LC-ωPBE-D3(BJ)/SMD//B3LYP-D4 run on solution-phase reaction HCl + Al(OH)2(OAlF2(H2O))(H2O) → AlF2Cl(H2O) + Al(OH)3(H2O) (H2O solvent), pure water as a continuum only, non-dissociated solutes at 1 mol/L (remark: checked against only a few measurements) finished: G(products) − G(reactants) at 25 °C = 8.1 kJ/mol
LC-ωPBE-D3(BJ)/SMD//B3LYP-D4 run on formation of Hf(OH)3(NH2) and Hf(OH)4 from H2O and Hf(OH)3(NHHf(OH)3) in an aqueous medium, pure water as a continuum only, non-dissociated solutes at 1 mol/L (remark: checked against only a few measurements) finished: G(products) − G(reactants) at 25 °C = -58.7 kJ/mol
ωB97M-V/C-PCM//B3LYP-D4 run on solution-phase reaction H2O + Y(OH)2(OYF(OH)(H2O))(H2O) → YF(OH)2(H2O) + Y(OH)3(H2O) (H2O solvent), pure water as a continuum only, non-dissociated solutes at 1 mol/L (remark: checked against only a few measurements) finished: G(products) − G(reactants) at 25 °C = 49.2 kJ/mol
ωB97M-V/C-PCM//B3LYP-D4 run on solution-phase reaction HCl + In(OH)2(OGa(OH)2(H2O))(H2O) → GaCl(OH)2(H2O) + In(OH)3(H2O) (H2O solvent), pure water as a continuum only, non-dissociated solutes at 1 mol/L (remark: checked against only a few measurements) finished: G(products) − G(reactants) at 25 °C = -20.1 kJ/mol
ωB97M-V/C-PCM//B3LYP-D4 run on aqueous reaction HOOCCOOH + Sn(OH)3(OIn(OH)2(H2O)) → Sn(OH)3(OC(O)(C(O)(OH))) + In(OH)3(H2O), pure water as a continuum only, non-dissociated solutes at 1 mol/L (remark: checked against only a few measurements) finished: G(products) − G(reactants) at 25 °C = 0.5 kJ/mol
r2SCAN-D4/SMD//B3LYP-D4 run on the aqueous reaction Si(NH2)3(OSiF3) + H2O → Si(OH)(NH2)3 + SiF3(OH), undissociated molecules at 1 mol/L in pure water, no explicit solvent (remark: checked against only a few measurements) finished: G(products) − G(reactants) at 25 °C = 9.5 kJ/mol
r2SCAN-D4/SMD//B3LYP-D4 run on the aqueous reaction HF + SiH2(OH)(SbH2) → SiH2F(OH) + SbH3, undissociated molecules at 1 mol/L in pure water, no explicit solvent (remark: checked against only a few measurements; the continuum hydrates HF too weakly) finished: G(products) − G(reactants) at 25 °C = -116.6 kJ/mol
DLPNO-CCSD(T)/CBS//B3LYP-D4 plus ωB97M-V/SMD solvation run on reaction H2O + InCl2(AsH2)(H2O) → AsH3 + InCl2(OH)(H2O) in aqueous solution, pure water as a continuum only, non-dissociated solutes at 1 mol/L (remark: checked against only a few measurements) finished: G(products) − G(reactants) at 25 °C = 49.0 kJ/mol
ωB97M-V/C-PCM//B3LYP-D4 run on reaction H2O + GeHF(SiH3)2 → GeHF(OH)(SiH3) + SiH4 in aqueous solution, pure water as a continuum only, non-dissociated solutes at 1 mol/L (remark: checked against only a few measurements) finished: G(products) − G(reactants) at 25 °C = -34.8 kJ/mol
LC-ωPBE-D3(BJ)/SMD//B3LYP-D4 run on aqueous substitution reaction between CH3COOH and Sn(OH)3(OSn(OH)3) yielding Sn(OH)3(OC(O)(CH3)) and Sn(OH)4, pure water as a continuum only, non-dissociated solutes at 1 mol/L (remark: checked against only a few measurements) finished: G(products) − G(reactants) at 25 °C = 11.7 kJ/mol
r2SCAN-D4/SMD//B3LYP-D4 run on reaction NH3 + Si(OH)4 → Si(OH)3(NH2) + H2O in aqueous solution, pure water as a continuum only, non-dissociated solutes at 1 mol/L (remark: checked against only a few measurements) finished: G(products) − G(reactants) at 25 °C = 47.3 kJ/mol
LC-ωPBE-D3(BJ)/SMD//B3LYP-D4 run on solution-phase reaction HF + In(OH)2(OGa(OH)2(H2O))(H2O) → GaF(OH)2(H2O) + In(OH)3(H2O) (H2O solvent), pure water as a continuum only, non-dissociated solutes at 1 mol/L (remark: checked against only a few measurements; the continuum hydrates HF too weakly) finished: G(products) − G(reactants) at 25 °C = -7.9 kJ/mol
LC-ωPBE-D3(BJ)/SMD//B3LYP-D4 run on reaction HF + GeF2(SiH3)2 → GeF3(SiH3) + SiH4 in aqueous solution, pure water as a continuum only, non-dissociated solutes at 1 mol/L (remark: checked against only a few measurements; the continuum hydrates HF too weakly) finished: G(products) − G(reactants) at 25 °C = -49.4 kJ/mol
ωB97M-V/C-PCM//B3LYP-D4 run on reaction H2O2 + SiF2(OH)(SiH3) → H2O + SiF2(OH)(OSiH3) in aqueous solution, pure water as a continuum only, non-dissociated solutes at 1 mol/L (remark: checked against only a few measurements) finished: G(products) − G(reactants) at 25 °C = -540.7 kJ/mol
LC-ωPBE-D3(BJ)/SMD//B3LYP-D4 run on reaction SiF3(NHSiH3) + NH2OH → SiF3(ONH2) + SiH3(NH2) in aqueous solution, pure water as a continuum only, non-dissociated solutes at 1 mol/L (remark: checked against only a few measurements) finished: G(products) − G(reactants) at 25 °C = -5.6 kJ/mol
DLPNO-CCSD(T)/CBS//B3LYP-D4 plus ωB97M-V/SMD solvation run on solution-phase reaction H2O2 + Zn(OH)(OGa(OH)2(H2O))(H2O)2 → Zn(OH)(OOH)(H2O)2 + Ga(OH)3(H2O) (H2O solvent), pure water as a continuum only, non-dissociated solutes at 1 mol/L (remark: checked against only a few measurements) finished: G(products) − G(reactants) at 25 °C = 65.1 kJ/mol
r2SCAN-D4/SMD//B3LYP-D4 run on reaction of [SiH2(OH)(BH3)]⁻ with H2O in water to give [BH4]⁻ and SiH2(OH)2, pure water as a continuum only, non-dissociated solutes at 1 mol/L (remark: checked against only a few measurements) finished: G(products) − G(reactants) at 25 °C = -99.8 kJ/mol
PBE0-D3(BJ)/SMD//B3LYP-D4 run on the aqueous reaction HF + H11N7Si4 (SMILES N[Si]12N[SiH]3N[SiH](N[SiH](N3)N1)N2) → H12FN7Si4 (SMILES N[SiH]1N[SiH]2N[SiH](N1)N[Si](N)(F)N2), undissociated molecules at 1 mol/L in pure water, no explicit solvent (remark: checked against only a few measurements; the continuum hydrates HF too weakly) finished: G(products) − G(reactants) at 25 °C = -129.2 kJ/mol
LC-ωPBE-D3(BJ)/SMD//B3LYP-D4 run on formation of HfF(OH)3 and Hf(OH)4 from H2O and Hf(OH)3(OHfF(OH)2) in an aqueous medium, pure water as a continuum only, non-dissociated solutes at 1 mol/L (remark: checked against only a few measurements) finished: G(products) − G(reactants) at 25 °C = 3.1 kJ/mol
ωB97M-V/SMD//B3LYP-D4 run on the aqueous reaction HF + V(O)(OH)2(OV(O)(OH)2) → V(O)F(OH)2 + V(O)(OH)3, undissociated molecules at 1 mol/L in pure water, no explicit solvent (remark: checked against only a few measurements; the continuum hydrates HF too weakly) finished: G(products) − G(reactants) at 25 °C = -22.8 kJ/mol, electronic reaction energy ΔE = -16.4 kJ/mol
ωB97M-V/C-PCM//B3LYP-D4 run on reaction CH3C(O)OOH + SiH2(GeH3)2 → CH3COOH + SiH2(GeH3)(OGeH3) in aqueous solution, pure water as a continuum only, non-dissociated solutes at 1 mol/L (remark: checked against only a few measurements) finished: G(products) − G(reactants) at 25 °C = -416.8 kJ/mol
PBE0-D3(BJ)/SMD//B3LYP-D4 run on the aqueous reaction SiF3(OSiH3) + H2SO4 → SiF3(OS(O)2(OH)) + SiH3(OH), undissociated molecules at 1 mol/L in pure water, no explicit solvent (remark: checked against only a few measurements) finished: G(products) − G(reactants) at 25 °C = 51.5 kJ/mol
PBE0-D3(BJ)/SMD//B3LYP-D4 run on reaction Si(NH2)2(NHSiH3)2 + H2O → SiH3(NH2) + Si(OH)(NH2)2(NHSiH3) in aqueous solution, pure water as a continuum only, non-dissociated solutes at 1 mol/L (remark: checked against only a few measurements) finished: G(products) − G(reactants) at 25 °C = -34.8 kJ/mol
ωB97M-V/SMD//B3LYP-D4 run on aqueous reaction HF + H8N4Si2 (SMILES N[Si]1(N)N[SiH2]N1) → SiF(NH2)2(NHSiH2NH2), pure water as a continuum only, non-dissociated solutes at 1 mol/L (remark: checked against only a few measurements; the continuum hydrates HF too weakly) finished: G(products) − G(reactants) at 25 °C = -131.6 kJ/mol, electronic reaction energy ΔE = -168.6 kJ/mol